Simulation summary

Crystal; Space group; Method; Average imaginary part of the interband relative permittivity (800–2500 nm)
tetragonal Co2RhZr5; No. 140; DFT (r2SCAN); 55
orthorhombic P6Ta5Ti5; No. 38; DFT (r2SCAN); 50
orthorhombic Al2Au7Zn2; No. 44; DFT (r2SCAN); 53
monoclinic Si4Sr3Zn2; No. 12; DFT (r2SCAN); 14